formula; space group; case; functional; remark; formation energy [eV]
BrHPbSe; C2/m, no. 12; neutral selenium on the lead site (SePb), 24 atoms per supercell, pure elements as reference; mBEEF; doubtful: it includes the strain energy of another functional's geometry; 1.60